Calculated properties

crystal	symmetry	functional	remark	ΔE$_f$ [eV per atom]
MnCs$_4$As$_2$Cl$_{12}$	R$\bar{3}$m, no. 166	SevenNet-0 (machine-learned potential)	-	-1.46
Al$_2$CoRu	I4/mmm, no. 139	revPBE	doubtful: it includes the strain energy of another functional's geometry	-0.59
Sn$_2$HfO$_6$	P$\bar{3}$m1, no. 164	r²SCAN	doubtful: it includes the strain energy of another functional's geometry	-2.39
GeSi2N4	R3m	SevenNet-0 (machine-learned potential)	-	-0.63
GaAlNSb	Pmm2	PET-OMAD-S (machine-learned potential)	-	-0.18
CuNi	Cmmm, no. 65	GGA-PBEsol	-	0.06
W$_2$SnO$_8$	Cmmm, no. 65	GGA-PBE	-	-1.84
YAg2P2	I4/mmm	PET-OMat-S (machine-learned potential)	-	-0.43